* bare (110)-oriented tungsten surface, surface W atom (bonded to 10 W, and to Cl of the adsorbate; level with the adsorbate-free surface's top heavy atom; one of 7 alike) beside reacted WCl5 (split into Cl3W (on W) and 2 × Cl (on W)), coverage 0.88 per nm²: r2SCAN on r2SCAN+rVV10 geometries (remark: other products may be lower) ground-state partial charge on W from Bader analysis 0.12 e, atoms-in-molecules (AIM) charge on W with the core vacancy present and its charge counted -0.44 e, highest minus lowest initial-state W 4f7/2 core-level shift (CLS) among like atoms 0.17 eV